Simulation summary

We ran derived from the RPA on formation and cohesion (on r2SCAN's orbitals) on cubic Zr3Zn [No. 221] and found that its formation energy of a compound per Zn atom by the RPA is -0.42 eV.